Computed values

formula; space group; theory; calculated band-gap energy [eV]
MgZn2Se3; Imm2; HSE; 2.77
Zr5O3; P21; r²SCAN; 0.00
Th3P2N2; R-3m; HSE; 1.08
HfTa2SiB2O12; I41md; HSE; 5.11